DFT results

Q: What does DFT (r2SCAN) give for the (010) surface of Sc5SbSe4 in Immm?
A: The work function is 3.01 eV.

Task: estimate the DFT (r2SCAN) result for the (312) surface of TcMo7 in P4/mmm.
Answer: work function 4.09 eV

Q: What does DFT (r2SCAN) give for the (10-10) surface of D019 Mn3Ge?
A: The work function is 4.21 eV.

Task: estimate the DFT (r2SCAN) result for the (11-22) surface of Nb5Ge3C in P63/mcm.
Answer: work function 4.25 eV

Q: What does DFT (r2SCAN) give for the (110) surface of B2 RhSc?
A: The work function is 3.98 eV.

Task: estimate the DFT (r2SCAN) result for the (210) surface of ZrHfSb in Pnma.
Answer: work function 3.98 eV

Q: What does DFT (r2SCAN) give for the (105) surface of α-ThSi2-type LaGe2?
A: The work function is 3.61 eV.

Q: What does DFT (r2SCAN) give for the (130) surface of AlZr4N2 in Cmcm?
A: The work function is 3.63 eV.

Task: estimate the r2SCAN+rVV10 result for the (103) surface of OsRu2V5 in I4/mmm.
Answer: work function 4.00 eV

Q: What does DFT (r2SCAN) give for the (0001) surface of Hf2Te3 in R-3?
A: The work function is 3.47 eV.

Task: estimate the DFT (r2SCAN) result for the (310) surface of Fe5C2 in C2/c.
Answer: work function 4.33 eV

Task: estimate the DFT (r2SCAN) result for the (211) surface of ordered ScIn0.5Al0.5 in Fm-3m.
Answer: work function 3.55 eV